Task: estimate the PBEsol result for MgCd4ZnTe6 (magnesium cadmium zinc telluride) (P3m1).
Answer: computed widest gap near the Fermi level 0.834 eV and computed gap between filled and empty levels 0.834 eV